Computed values

formula; symmetry; case; functional; bulk value of the shortest Ar bond length [Å]; Löwdin charge of Ar in the bulk [e]
cubic W; Im-3m, no. 229; substitutional Ar (W site) at the mixed-character 1/2⟨111⟩ dislocation with 71° between line and Burgers vector, b = 1/2⟨111⟩, line direction ⟨111⟩, slip plane (110), defect spacing of 8.2 Å along the line; DFT (PBEsol); 2.74; 0.47